formula & case & functional & result \\
\hline
InGaSSe & sheet, +2.4% uniaxial strain in its plane, at right angles to a shortest lattice vector & DFT (PBE) & strain energy per atom 2.600 meV per atom; in-plane uniaxial stress (+ tensile, − compressive) 1.236 N/m \\
Heusler MnRu$_{2}$Si & -1.5% biaxial strain in the (001) plane & PET-OMat-S (machine-learned potential) & strain energy per atom 6.643 meV per atom; mean in-plane stress (negative in compression) -5.557 GPa \\